Calculated properties

compound	symmetry	method	result
Rh3InSnS2	R-3m	DFT-r2SCAN	mean Bader charge (Rh) -0.19 e; mean Bader charge (In) 0.88 e; mean Bader charge (Sn) 0.83 e; mean Bader charge (S) -0.57 e
Sr2CrPd3As4	P-4m2	DFT-r2SCAN	states at the Fermi level 0.50 per eV per atom
Ba$_{4}$Bi$_{2}$S	I4/mmm	r2SCAN+rVV10	hole mass (in the ab plane) 1.6 m_e; hole mass (along c) 0.30 m_e
SrZnCo2F8	P2/m	r2SCAN+U	Curie Weiss temperature -11 K
Ba$_{2}$NiF$_{6}$	Cmce	r2SCAN+U	magnetisation 0.15 T
LaCoIr	C2/m	DFT-r2SCAN	nearest neighbours (Co–Co) 2.53 Å; nearest neighbours (Co–Ir) 2.61 Å; nearest neighbours (La–Ir) 3.03 Å
CsSrAsBr$_{6}$	P312	r2SCAN+rVV10 shifted to the HSE06 gap	onset of direct absorption at 1 per μm 4.04 eV; computed onset above band gap 0.07 eV; onset of direct absorption at 10 per μm 4.08 eV; direct absorption at 589 nm 0.00 per μm; efficiency of an ideal solar cell 0.5 μm thick by direct absorption 0.0 %
VNi$_{3}$Pt$_{6}$	P2$_{1}$/m	DFT-r2SCAN	plasma frequency 3.27 eV; rms Fermi velocity 2.64 ×10⁵ m/s; resistivity times mean free path 15.1 ×10⁻¹⁶ Ω m²; lowest plasma frequency 3.06 eV; highest plasma frequency 3.57 eV; resistivity times mean free path along best axis 13.0 ×10⁻¹⁶ Ω m²